At the r2SCAN+D3(BJ) level, S2 Se4 Sn3 (space group Cm) shows a mean distance from S to its 3 nearest neighbours of 2.600 Å and a mean distance from Se to its 3 nearest neighbours of 2.698 Å. At the DFT (LDA) level, Li2 O4 Pb1 Rb2 (space group C2/m) shows an electron effective mass of 0.40 m_e. At the MACE-MPA-0 (machine-learned potential) level, In1 La2 Sc1 Se6 (space group Pm) shows a shear modulus (Hill average) of 15.42 GPa, a Young's modulus (Hill average) of 40.60 GPa, a highest zone-centre vibration of the computed cell of 255.8 cm⁻¹, a Poisson's ratio (Hill average) of 0.316, a longitudinal speed of sound in a polycrystal of 3.290 km/s and a transverse speed of sound in a polycrystal of 1.705 km/s. At the r2SCAN+rVV10 level, Cr1 S6 Sc3 (space group R-3) shows a largest spin moment on one atom of 2.810 μB. At the DFT-r2SCAN level, a neutral Al-on-Ga antisite in Au3GaAl2 (space group P21/m) (24-atom cell) shows a density of states within about 0.4 eV of the Fermi level of 0.256 states/eV per atom. According to r2SCAN+SOC, the P1 Te1 Y2(11-20) surface (space group P6$_3$/mmc) (slab thickness = 10.1 Å) (remark: doubtful: it includes the strain energy of another functional's geometry) has a surface energy of 1.15 J/m2. At the r2SCAN+rVV10 level, As substituting for Ga in wurtzite GaN (space group P63mc) (1 in 18) shows a substitution energy of 4.43 eV. According to HISS, A15 V$_3$Al has a magnetic moment of 0.59 μB/atom. According to DFT (LDA), a Sb atom occupying a Ge lattice site (Sb$_{Ge}$) in Co3 Ge1 Mn2 (space group P-3m1) (1 out of 6) has a density of states within about 0.4 eV of the Fermi level of 0.647 states/eV per atom, a spin polarisation near the Fermi level of 40.60 %, a net spin moment of the cell of 55 μB and a largest spin moment on one atom of 2.896 μB. At the DFT-PBEsol level, Zn substituting for Au in Ba2Au (space group I41/amd) (1 in 8) shows a substitution energy of 1.58 eV. According to DFT-r2SCAN, the Hg1 S2 Zn1(100) surface (space group Pmn2$_1$) (slab thickness = 9.8 Å) has an electron affinity of 4.44 eV. At the SevenNet-l3i5 (machine-learned potential) level, Co2 Y1 Zn1 (space group R3m) shows a shear modulus (Hill average) of 32.30 GPa, a Young's modulus (Hill average) of 88.11 GPa, an elastic constant C11 of 180.8 GPa, an elastic constant C12 of 114.3 GPa, an elastic constant C13 of 62.67 GPa and an elastic constant C33 of 149.8 GPa.